supported Au_4 cluster on Mo(110) with a half-monolayer (2×1) adlayer of O in 3-fold hollows, energetically preferred 3D or upright adsorption geometry / r2SCAN+rVV10 / shortest Au-Au distance within the cluster 2.63 Å / shortest distance to a surface Mo atom 2.71 Å / net Bader charge on the cluster -0.98 e / net Hirshfeld spin moment on the cluster 0.0 μB / adhesion energy against the free cluster frozen in this shape (positive if bound) 7.16 eV
Ru(tmm)(CO)3 adsorbed on Al-terminated RuAl(100) precovered with 3.1 CH3CH(CH2)CH3 per nm², 1.61 nm² cell, tmm: trimethylenemethane / rev-vdW-DF2 / shortest bond from adsorbate C to surface Al 2.04 Å / shortest bond from adsorbate O to surface Al 1.93 Å / longest Ru-C bond length within the adsorbate 2.37 Å / longest C-C bond length within the adsorbate 1.48 Å / longest C-O bond length within the adsorbate 1.26 Å
anatase titanium dioxide (I41/amd, #141), substitutional Cr on the Ti site (CrTi), charge 0, spin 1, about C2v symmetry, nucleus: Cr with 6 O at 1.77 to 2.06 Å, part of the defect and with the most spin / HSE06 (remark: transition-metal guests' couplings missed their lab check; the orbital term is left out, and may be large) / principal ⁵³Cr hyperfine value (smallest in size) 3.55 MHz / principal ⁵³Cr hyperfine value (middle in size) 43.0 MHz / principal ⁵³Cr hyperfine value (largest in size) 43.4 MHz / core-polarization part of the isotropic ⁵³Cr hyperfine coupling 57.6 MHz
β-Si3N4(0001) with respective NH2 and NH surface densities of 6.0 and 6.0 nm⁻², reaction Si-N-H* + Si2Cl6 → Si-N-Si(SiCl3)Cl2* + HCl (next cycle's ligand exchange; following N-H* + SiCl4 → N-SiCl3* + HCl and then N-SiCl3* + NH3 → N-SiCl2(NH2)* + HCl and then N-SiCl2(NH2)* + NH3 → N-SiCl(NH2)2* + HCl and then N-SiCl(NH2)2* + NH3 → N-Si(NH2)3* + HCl; the grafted Si is bonded to one NH of the surface; SiCl3 = trichlorosilyl), in-plane supercell area of 1.50 nm² / HSE06-D3(BJ)//r2SCAN+rVV10 / lowest unoccupied level of the slab (after the step, with any gaseous product gone, relative to vacuum) -1.41 eV
OH-terminated amorphous HfO2 (6.7 OH nm⁻²), surface Hf atom (bonded to 7 O; 3.1 Å below the adsorbate-free surface's top heavy atom) beside intact adsorbed TiF4, surface coverage 0.84 nm⁻² / HSE06 ΔSCF on r2SCAN+rVV10 geometries (remark: its lab check passed, but had no case like this; one small patch, and a learned potential made the glass; partly dissociated, with a bond stretched by over 18%; a bond of the surface opens; less sure for a transition metal in a compound) / core-level Hf 4f7/2 binding-energy shift (relative to the substrate's own line) 0.59 eV
tantalum nitride (P-6m2, #187), substitutional Os on the Ta site (OsTa), chemical potentials bounded by the elemental phases or spontaneous vacancy formation, competing compounds not considered / RPBE on r2SCAN geometries (remark: not checked against measurements) / solution energy (Ta-rich, Os from bulk Os) 4.55 eV / solution energy (N-rich, Os from bulk Os) 2.66 eV
near-interfacial H_i defect in a heterostructure of a-Al2O3 on bixbyite In2O3(001), 1.3 Å into the bixbyite In2O3 from interface 2, bonded to 1 O at charge +1, bonded to 1 In at charge -1, Fermi level at the VBM of bixbyite In2O3, against H2 molecules / HISS (remark: one site in one model; not checked against measurements) / formation energy (charge +1) -3.54 eV
amorphous InGaZnO4 generated with a cooling rate of 270 K/ps, In atom (with a share of the trapped electrons; neighbours O at 2.10, 2.14, 2.26, 2.29 and 2.61 Å; nearest metal Zn at 2.87 Å; 1.84 Å from the defect) at an O vacancy with one H 2.3 Å away (charge -1; as H on metal; the missing O was bonded to 2 In and 2 Zn; the metals nearest to the vacant site are Zn at 1.6 Å, In at 1.8 Å, Zn at 1.9 Å, In at 2.3 Å and Ga at 3.4 Å) / HSE06 on r2SCAN geometries (remark: such values missed their lab check, which had only other elements; a learned potential made the glass; it may ionize in a larger cell; metals trap two of the electrons, and in HSE06 such forms are almost never as stable as charge +1) / quadrupole coupling C_Q of ¹¹⁵In 344 MHz / field-gradient asymmetry η 0.77
initially bare Si(100), with buckled dimers (p(2×2)), then modified (added Br: 13.5 per nm²), recoil ejection of SiBr3 from the surface, kick along the outward normal to the group SiBr3 as a whole, which has 1 Si-Si bond to the surface and whose Si lies 2.04 Å below the highest atom, 1.18 nm² cell at 0 K, one trajectory after a recoil of 2.562 eV, the departing fragment being the kicked atoms with any ligands that hung on them, less any that have broken away / r2SCAN molecular dynamics / greatest force pulling the departing fragment back 1.71 eV/Å / rise of the departing fragment at the greatest force 1.09 Å
cubic yttrium oxide, substitutional Zr on the Y site adjacent to substitutional Ge on the Y site (ZrY–GeY), q = -2, sites: Y (6 O at 2.25–2.33 Å) and Y (6 O at 2.28 Å) / r2SCAN (remark: such values missed their lab check) / initial-state O 1s binding-energy shift from the perfect crystal (one atom 3.9 Å from the defect's centre) -1.29 eV / initial-state O 1s binding-energy shift from the perfect crystal (one atom 4.0 Å from the defect's centre) -0.22 eV / initial-state O 1s binding-energy shift from the perfect crystal (one atom 4.7 Å from the defect's centre) -0.62 eV
BN (F-43m), Mg on B's site next to Mg on B's site, charge -1, spin 1/2, about C2v symmetry, nucleus: N with 4 B at 1.55 to 1.57 Å, 5.15 Å from the atom with the most spin, mean of 2 alike / r2SCAN on HSE06 geometries / quadrupole coupling eQVzz/h of ¹⁴N -0.22 MHz / net spin on the atom (in its Voronoi cell) 0.016 electrons
alpha-Al2O3 (R-3c), N on O's site next to interstitial Cu, charge +1, spin 1/2, about C1 symmetry, nucleus: Al with 5 O at 1.87 to 1.98 Å and 1 N at 1.99 Å, 3.6 Å from the atom with the most spin / PBEsol on HSE06 geometries (remark: the isotropic part lacks core polarization) / isotropic ²⁷Al hyperfine coupling a 20.8 MHz / axial ²⁷Al hyperfine coupling b (A∥ = a + 2b) 2.42 MHz
ZrSi2 (Cmcm), randomly placed Si atoms on Zr sites, 5.9 per 100 lattice sites, or 18% of the Zr sites, atoms at rest, averaged over directions / PBEsol + Kubo-Greenwood (remark: many defects may have changed form on relaxing; not fully relaxed) / residual resistivity 137 μΩ cm / residual resistivity per defect concentration 23 μΩ cm per % of sites
amorphous ternary oxide containing indium and gallium in a mole ratio of 3 to 1, O atom (of a hydroxyl; neighbours In at 2.25 Å (which has 6 O), In at 2.25 Å (6 O), In at 2.63 Å (6 O); H at 0.972 Å; 0.97 Å from the defect) at interstitial H (charge +1; as a hydroxyl; nearest metals Ga at 2.5 Å, In at 2.5 Å, In at 2.6 Å, In at 2.6 Å and In at 3.1 Å), 1 eV broadening, energies calibrated against the measured ZnO peak / r2SCAN with a full core hole (remark: such values missed their lab check; a learned potential made the glass) / onset of the O K-edge absorption (where the cross-section reaches 0.25 Mb) 533.52 eV / centroid of the O K-edge absorption (over 528 to 548 eV) 538.85 eV / peak energy of the O K-edge absorption (1st of 2 peaks) 535.5 eV / peak energy of the O K-edge absorption (2nd of 2 peaks) 538.0 eV
gaseous TiCl3(Me-amd), name: trichloro(N,N'-dimethylacetamidinato)titanium / r2SCAN-D4//ωB97X-D3(BJ) (remark: not checked against measurements) / vertical ionization energy 8.44 eV / adiabatic ionization energy 7.93 eV / vertical electron affinity 1.26 eV / adiabatic electron affinity 1.73 eV / anion vertical detachment energy 2.12 eV
amorphous multicomponent oxide with In, Ga and Zn cations in a mole ratio of 2:3:1, O atom (neighbours Ga at 1.85 Å (which has 4 O), Zn at 1.98 Å (5 O), In at 2.07 Å (4 O)), pristine, quenched model 2, 1 eV broadening, energies calibrated against the measured ZnO peak / r2SCAN with a full core hole (remark: not checked against measurements; a learned potential made the glass) / peak cross-section of the O K-edge absorption (1st of 3 peaks) 1.24 Mb / peak cross-section of the O K-edge absorption (2nd of 3 peaks) 0.77 Mb / peak cross-section of the O K-edge absorption (3rd of 3 peaks) 0.46 Mb